Simulation summary

| Compound | System | Functional | Remark | IAO-derived net atomic charge q(O) in the ground state [e] |
|---|---|---|---|---|
| Si4O5N2 on Si(001) | O atom (bonded to 2 Si at 1.59 to 1.66 Å with an angle of 149°; 2.7 Å from the defect's centre; 0.7 Å into the amorphous Si4O5N2 from the interface) at a regular Si-Si bond with added F (charge -1; 1.0 Å into the Si from the interface) in a stack | HSE06 | one small model of the interface; atoms move off their sites; a bond of the stack has broken | -0.91 |
| HfO2/SiO2 on Si0.5Ge0.5(001) strained to Si | O atom (bonded to 2 Si at 1.65 to 1.66 Å with an angle of 160°; 2.8 Å from the defect's centre; 2.4 Å into the amorphous SiO2 from the Si0.5Ge0.5/SiO2 interface at the channel's upper face) at a Si dangling bond (backed by one Ge, one O and one Si) with added OH (charge 0; 0.2 Å into the amorphous SiO2 from the Si0.5Ge0.5/SiO2 interface at the channel's upper face) in a stack | HSE06 | one small model of the interface; the alloy is an ordered stand-in | -0.91 |
| a-SiO2/a-InGaZnO4 stack (model 2) | O atom (bonded to 1 Zn at 1.90 Å, 1 Mg at 1.96 Å and 1 In at 2.07 Å; bonded to the added Mg; 2.1 Å into the amorphous InGaZnO4 from the interface) at Mg on Ga's site with added H (charge 0; 3.3 Å into the amorphous InGaZnO4 from the interface) in a stack | HSE06 | one small model of the interface | -1.19 |
| amorphous HfO2 film on amorphous InGaZnO4 | O atom (bonded to 1 Ga at 1.91 Å, 2 Zn at 2.02 to 2.16 Å and 1 Sn at 2.15 Å; bonded to the added Sn; 1.7 Å into the amorphous InGaZnO4 from the interface) at Sn on Ga's site (charge +1; 3.3 Å into the amorphous InGaZnO4 from the interface) in a stack | HSE06 | one small model of the interface; includes a wider rearrangement of the stack | -1.03 |
| amorphous Al2O3 on β-Ga2O3(-201) | O atom (bonded to 3 Ga at 1.86 to 1.96 Å; 3.0 Å from the defect's centre; 3.1 Å into the β-Ga2O3 from the interface) at an O vacancy (charge 0; 3.1 Å into the β-Ga2O3 from the interface) in a stack | HSE06 | one small model of the interface; the glass has partly ordered | -0.76 |
| amorphous HfO2 film on amorphous In2O3 | O atom (bonded to 4 In at 2.09 to 2.30 Å; 3.8 Å from the defect's centre; 4.8 Å into the amorphous In2O3 from the interface) at an O vacancy (charge +2; 2.6 Å into the amorphous In2O3 from the interface) in a stack | HSE06 | one small model of the interface; includes a wider rearrangement of the stack | -0.81 |
| SiO2/4H-SiC(1-100) | O atom (bonded to 2 Si at 1.63 to 1.65 Å with an angle of 123°; 3.4 Å from the defect's centre; 0.3 Å into the amorphous SiO2 from the interface) at interstitial H (charge 0; spin moment 1 μB; 0.1 Å into the 4H-SiC from the interface) in a stack | HSE06 | one small model of the interface | -0.88 |
| HfO2/SiO2/Si0.75Ge0.25(001) (channel strained to Si) | O atom (bonded to 2 Si at 1.68 Å with an angle of 158°; 1.2 Å from the defect's centre; 0.5 Å into the Si0.75Ge0.25 from the Si0.75Ge0.25/SiO2 interface at the channel's upper face) at a Si vacancy (charge 0; 1.7 Å into the Si0.75Ge0.25 from the Si0.75Ge0.25/SiO2 interface at the channel's upper face) in a stack | HSE06 | one small model of the interface; the alloy is an ordered stand-in; atoms move off their sites | -0.89 |